Computed values

reaction 9 Cu(P(CH3)3)Cp(g) + 15/2 [AlH(CH3)2]2(g) → Cu9Al4(s) + 3 Al(CH3)2Cp(g) + 8 Al(CH3)3(g) + 6 CpH(g) + 9 P(CH3)3(g) + 9/2 H2(g)
functional: RPBE//rev-vdW-DF2
remark: this method missed its lab check, putting depositions too far uphill
electronic reaction energy ΔE_r: -2.29 eV
ΔG_rxn (200 °C, each gas at 1 bar): -12.01 eV
ΔG_rxn (300 °C, each gas at 1 bar): -13.90 eV
ΔG_rxn (400 °C, each gas at 1 bar): -15.76 eV

reaction 11 HfCpCl3(g) + 1/2 Si2Cl6(g) → Hf2Si(s) + 9 HfCl4(g) + 55/2 C2H2(g)
functional: rev-vdW-DF2
remark: this method missed its lab check, putting depositions too far uphill
electronic reaction energy ΔE_r: 69.06 eV
ΔG_rxn (200 °C, each gas at 1 bar): 46.49 eV
ΔG_rxn (300 °C, each gas at 1 bar): 42.36 eV
ΔG_rxn (400 °C, each gas at 1 bar): 38.21 eV

reaction MoCp2Cl2(g) + 4 Zn(C2H5)2(g) → Mo(s) + 2 Zn(C2H5)Cl(g) + 2 Zn(g) + 2 CpH(g) + 6 C2H4(g) + 2 H2(g)
functional: optB88-vdW//rev-vdW-DF2
remark: this method missed its lab check, putting depositions too far uphill
electronic reaction energy ΔE_r: 4.89 eV
ΔG_rxn (200 °C, each gas at 1 bar): -1.78 eV
ΔG_rxn (300 °C, each gas at 1 bar): -3.00 eV
ΔG_rxn (400 °C, each gas at 1 bar): -4.21 eV

reaction Hf(N(CH3)2)3Cp(g) + 2 SiH4(g) → HfSi2(s) + 4 C2H4(g) + 3 HCN(g) + 6 H2(g)
functional: RPBE//rev-vdW-DF2
remark: this method missed its lab check, putting depositions too far uphill
electronic reaction energy ΔE_r: 6.32 eV
ΔG_rxn (200 °C, each gas at 1 bar): -1.37 eV
ΔG_rxn (300 °C, each gas at 1 bar): -2.76 eV
ΔG_rxn (400 °C, each gas at 1 bar): -4.16 eV

reaction TaH3Cp2(g) + 2 SiH3CH3(g) → TaSi2(s) + 2 CpH(g) + 2/3 CH3CCH(g) + 31/6 H2(g)
functional: RPBE//rev-vdW-DF2
remark: this method missed its lab check, putting depositions too far uphill
electronic reaction energy ΔE_r: 2.00 eV
ΔG_rxn (200 °C, each gas at 1 bar): -1.22 eV
ΔG_rxn (300 °C, each gas at 1 bar): -1.81 eV
ΔG_rxn (400 °C, each gas at 1 bar): -2.40 eV

reaction Cu(P(CH3)3)Cp(g) + 5/18 Al(C2H5)3(g) → Cu(s) + 5/18 Al(C2H5)2Cp(g) + 5/6 CpH(g) + P(CH3)3(g)
functional: r2SCAN+rVV10//rev-vdW-DF2
remark: this method missed its lab check, putting depositions too far uphill
electronic reaction energy ΔE_r: -0.11 eV
ΔG_rxn (200 °C, each gas at 1 bar): -0.65 eV
ΔG_rxn (300 °C, each gas at 1 bar): -0.74 eV
ΔG_rxn (400 °C, each gas at 1 bar): -0.84 eV

the reaction 1/11 Mo5Si3(s) + MoI4(g) → 16/11 MoI2(s) + 3/11 SiI4(g)
functional: RPBE//rev-vdW-DF2
remark: this method missed its lab check, putting depositions too far uphill
electronic reaction energy ΔE_r: -0.81 eV
ΔG_rxn (200 °C, each gas at 1 bar): 0.10 eV
ΔG_rxn (300 °C, each gas at 1 bar): 0.27 eV
ΔG_rxn (400 °C, each gas at 1 bar): 0.45 eV

reaction WH2Cp2(g) + 13 O2(g) → W(s) + 10 CO2(g) + 6 H2O(g)
functional: RPBE//rev-vdW-DF2
remark: this method missed its lab check, putting depositions too far uphill
electronic reaction energy ΔE_r: -54.70 eV
ΔG_rxn (200 °C, each gas at 1 bar): -55.34 eV
ΔG_rxn (300 °C, each gas at 1 bar): -55.58 eV
ΔG_rxn (400 °C, each gas at 1 bar): -55.83 eV